Calculated properties

derived from a calculation of effective masses (r²SCAN on HSE06+D3's structure, without spin-orbit coupling) predicts that monoclinic GaInTe2 [#6] has an electron–hole directional contrast (r2SCAN) of 7.9.

derived from a calculation of effective masses (r²SCAN on HSE06+D3's structure, without spin-orbit coupling) predicts that trigonal ScAgTe2 [#156] has an electron–hole directional contrast (r2SCAN) of 3.4.